- a-HfO₂ functionalized with OH at 6.7 groups/nm², N atom (in C8H24N4Ta; bonded to 2 C and Ta, and to Hf of the surface) of the adsorbed product of the step O-H* + Ta(NMe2)5 → O-Ta(NMe2)4* + HNMe2, surface coverage 0.84 nm⁻²: r2SCAN+rVV10 (remark: one small patch, and a learned potential made the glass; the product may have lower forms) d(N–C) 1.46 Å, d(N–Ta) 2.25 Å, N(adsorbate)-Hf(surface) bond distance 2.31 Å, perpendicular height above the outermost heavy atom of the adsorbate-free substrate 0.6 Å
- α-cristobalite SiO₂(101) with 4.9 single Si-OH groups per nm², reaction O-Cr(C5H5)* + H2O → O-Cr(OH)* + CpH (co-reactant's ligand exchange; following O-H* + CrCp2 → O-Cr(C5H5)* + CpH; the grafted Cr is bonded to one O and one OH of the surface), 1.63 nm² surface cell: r2SCAN+rVV10 (remark: not checked against measurements) adsorption energy prior to reaction, negative for binding -0.89 eV, overall reaction energy, from separated reactants to separated products 0.72 eV, energy of the adsorbed products relative to the separated reactants, before desorption -0.60 eV, desorption energy of the gas-phase product 1.32 eV
- (2×2)-O/Ru(0001), 0.25 ML in hcp hollow sites, band of the antisymmetric Ru-O stretch of O bonded to In and three Ru (2 modes per cell) at the reacting site after the step InMe3 → InMe2* + Me*, cell area 1.0 nm²: rev-vdW-DF2 (remark: such values missed their lab check in r2SCAN+rVV10; the product may have lower forms) mean harmonic wavenumber weighted by IR intensity 367 cm⁻¹
- alpha-aluminum(III) oxide [R3̄c, #167], complex formed by substitutional chlorine on the oxygen site and substitutional zinc on the aluminum site, charge +1, spin 1/2, about C1 symmetry, nucleus: Al with 6 O at 1.85 to 1.96 Å, 1.96 Å from the atom with the most spin: HSE06 e²qQ/h of ²⁷Al 4.62 MHz, asymmetry parameter η 0.74, Voronoi spin population of the atom -0.005 electrons, integrated s spin density inside the atomic PAW sphere -0.002 electrons, p-orbital spin population in the atom's PAW sphere -0.003 electrons, d-orbital spin population in the atom's PAW sphere -0.001 electrons